Computed values

[r²SCAN] ScMg2Ga3 in P4/mmm: R at λ = 450 nm = 64 %, R at λ = 550 nm = 66 %, R at λ = 633 nm = 67 %, R at λ = 650 nm = 68 %
[r²SCAN] Sr2MgAu4Sn3 in P-4m2: R at λ = 450 nm = 52 %, R at λ = 550 nm = 58 %, R at λ = 633 nm = 57 %, R at λ = 650 nm = 56 %
[r²SCAN] Y6Pd13Ga4 in Im-3m: R at λ = 450 nm = 50 %, R at λ = 550 nm = 48 %, R at λ = 633 nm = 52 %, R at λ = 650 nm = 54 %
[r²SCAN] Ba2AgZn4Al3 in P-4m2: R at λ = 450 nm = 53 %, R at λ = 550 nm = 57 %, R at λ = 633 nm = 59 %, R at λ = 650 nm = 60 %
[r²SCAN] Ag2Zn2Ga in C2/c: R at λ = 450 nm = 73 %, R at λ = 550 nm = 68 %, R at λ = 633 nm = 68 %, R at λ = 650 nm = 68 %
[r²SCAN] Pt2Te in C2/m: R at λ = 450 nm = 57 %, R at λ = 550 nm = 61 %, R at λ = 633 nm = 63 %, R at λ = 650 nm = 64 %
[r²SCAN] Cu3Al in R-3m: R at λ = 450 nm = 42 %, R at λ = 550 nm = 49 %, R at λ = 633 nm = 77 %, R at λ = 650 nm = 81 %
[r²SCAN] Ba2MgAu3Ge4 in P-4m2: R at λ = 450 nm = 44 %, R at λ = 550 nm = 43 %, R at λ = 633 nm = 45 %, R at λ = 650 nm = 47 %
[r²SCAN] MgZr2Ir5B2 in P4/mbm: R at λ = 450 nm = 50 %, R at λ = 550 nm = 54 %, R at λ = 633 nm = 52 %, R at λ = 650 nm = 52 %
[r²SCAN] ThAs2 in Pnma: R at λ = 450 nm = 52 %, R at λ = 550 nm = 53 %, R at λ = 633 nm = 49 %, R at λ = 650 nm = 49 %
[r²SCAN] Nb2VPt in P4_2/mmc: R at λ = 450 nm = 63 %, R at λ = 550 nm = 64 %, R at λ = 633 nm = 64 %, R at λ = 650 nm = 65 %
[r²SCAN] Mg8Au2Ga in C2/m: R at λ = 450 nm = 74 %, R at λ = 550 nm = 76 %, R at λ = 633 nm = 78 %, R at λ = 650 nm = 78 %
[r²SCAN] Mg2RhIn5 in Cmcm: R at λ = 450 nm = 72 %, R at λ = 550 nm = 75 %, R at λ = 633 nm = 75 %, R at λ = 650 nm = 75 %
[r²SCAN] CoCu2Al8 in C2/m: R at λ = 450 nm = 66 %, R at λ = 550 nm = 64 %, R at λ = 633 nm = 66 %, R at λ = 650 nm = 66 %
[r²SCAN] ZrIrPdIn in F-43m: R at λ = 450 nm = 43 %, R at λ = 550 nm = 40 %, R at λ = 633 nm = 47 %, R at λ = 650 nm = 48 %
[r²SCAN] Y3Mg3RhCu2 in P-62m: R at λ = 450 nm = 49 %, R at λ = 550 nm = 57 %, R at λ = 633 nm = 63 %, R at λ = 650 nm = 62 %
[r²SCAN] CaNiCu in Cm: R at λ = 450 nm = 53 %, R at λ = 550 nm = 53 %, R at λ = 633 nm = 57 %, R at λ = 650 nm = 57 %
[r²SCAN] Mg2Pt3Ge in P6_3/mmc: R at λ = 450 nm = 44 %, R at λ = 550 nm = 60 %, R at λ = 633 nm = 58 %, R at λ = 650 nm = 58 %
[r²SCAN] Ca3MgO in Pm-3m: R at λ = 450 nm = 50 %, R at λ = 550 nm = 38 %, R at λ = 633 nm = 38 %, R at λ = 650 nm = 37 %
[r²SCAN] ErAu2In in Fm-3m: R at λ = 450 nm = 56 %, R at λ = 550 nm = 78 %, R at λ = 633 nm = 81 %, R at λ = 650 nm = 82 %
[r²SCAN] LaNiIn in Pnma: R at λ = 450 nm = 53 %, R at λ = 550 nm = 56 %, R at λ = 633 nm = 53 %, R at λ = 650 nm = 53 %
[r²SCAN] SrLa3Au4 in P4/mmm: R at λ = 450 nm = 39 %, R at λ = 550 nm = 65 %, R at λ = 633 nm = 63 %, R at λ = 650 nm = 61 %
[r²SCAN] Ta2Nb4Si5 in Ibam: R at λ = 450 nm = 50 %, R at λ = 550 nm = 48 %, R at λ = 633 nm = 50 %, R at λ = 650 nm = 51 %
[r²SCAN] V2Ni9Sn in P4/mmm: R at λ = 450 nm = 66 %, R at λ = 550 nm = 66 %, R at λ = 633 nm = 69 %, R at λ = 650 nm = 69 %
[r²SCAN] Li2Ti2Ir2GaSi in P-4m2: R at λ = 450 nm = 57 %, R at λ = 550 nm = 53 %, R at λ = 633 nm = 48 %, R at λ = 650 nm = 47 %
[r²SCAN] Zr4Ir3Pt in Pm: R at λ = 450 nm = 51 %, R at λ = 550 nm = 50 %, R at λ = 633 nm = 48 %, R at λ = 650 nm = 49 %
[r2SCAN+rVV10] Y6Sn2SbSe3 in C2/m: R at λ = 450 nm = 36 %, R at λ = 550 nm = 37 %, R at λ = 633 nm = 37 %, R at λ = 650 nm = 36 %
[r²SCAN] La3Nb2N6 in I4/mmm: R at λ = 450 nm = 31 %, R at λ = 550 nm = 31 %, R at λ = 633 nm = 25 %, R at λ = 650 nm = 24 %
[r²SCAN] HoRh3C in Pm-3m: R at λ = 450 nm = 52 %, R at λ = 550 nm = 55 %, R at λ = 633 nm = 49 %, R at λ = 650 nm = 49 %
[r2SCAN+rVV10] Ti3Te4Se2 in P3m1: R at λ = 450 nm = 32 %, R at λ = 550 nm = 36 %, R at λ = 633 nm = 34 %, R at λ = 650 nm = 36 %
[r²SCAN] CoBiAs in P2_1/c: R at λ = 450 nm = 60 %, R at λ = 550 nm = 58 %, R at λ = 633 nm = 57 %, R at λ = 650 nm = 57 %
[r²SCAN] PtGe2 in Pnnm: R at λ = 450 nm = 49 %, R at λ = 550 nm = 43 %, R at λ = 633 nm = 41 %, R at λ = 650 nm = 40 %